Crystal  Symmetry  System  Functional  Calculated band gap [eV]  lab value
PtNa2O2  Immm, no. 71  +1.2% (001) biaxial strain  HSE06@PBE  3.02  -
CsCl-type TiRu  -  -  revPBE+SOC  0.00  band gap = 0 eV (B2, a metal, no gap)
TiZrZn2O6  C2/m, no. 12  (001) plane strained biaxially by +2%, remaining dimensions unchanged  HSEsol  3.76  -
HfFe2V  Fm-3m, no. 225  -  PBE  0.00  -